Simulation summary

Crystal  Symmetry  System  Method  Remark  Binding energy to the dislocation (positive = attractive) at a Fermi level 0.19 eV above the VBM [eV]  Binding energy to the dislocation (positive = attractive) at a Fermi level 0.8 eV above the VBM [eV]
Si  Fd-3m  C on Si's site at the Frank partial of interstitial type, Burgers vector 1/3⟨111⟩, line along ⟨110⟩, fault plane (111), core structure: 5/7 ring, with every atom fourfold, one defect per 15.4 Å of line  HSE06 on r2SCAN geometries  the same calculation in r2SCAN missed its lab check  1.69  1.69